First-principles data

* Ba4CaTl2Sb in I4/mcm: r2SCAN+rVV10 heat of formation -0.70 eV atom⁻¹
* AlMgCsSe3 in Cmcm, orthorhombic: r2SCAN+rVV10 calculated density 4.13 g/cm^3, energy relative to competing phases 28 meV/atom, cohesive energy (E_coh) 3.80 eV atom⁻¹
* S2O3Cl4 in P1: r2SCAN+D4 calculated density 2.18 g/cm^3
* BiBa3O3Br3 in Pnma, orthorhombic: hybrid DFT (HSE06) calculated direct band gap 5.16 eV
* ReWO4 in P21, monoclinic: DFT (r2SCAN) heat of formation -1.85 eV atom⁻¹
* Al5Cr3Hf4 in P-6m2, hexagonal: DFT (r2SCAN) calculated band-gap energy 0.00 eV
* NiBaH3 in P63/mmc, hexagonal: DFT (r2SCAN) heat of formation -0.42 eV atom⁻¹
* CdPbCl4 in I41/amd, tetragonal: r2SCAN+rVV10 calculated density 5.04 g/cm^3, energy relative to competing phases 137 meV/atom, cohesive energy (E_coh) 2.92 eV atom⁻¹